Calculated properties

| crystal | space group | theory | λep |
|---|---|---|---|
| CaPt₃P (calcium platinum phosphide) | P4mm | linear response in PBEsol | 0.60 |
| HfGe2 | Cmcm | linear response in PBEsol | 0.35 |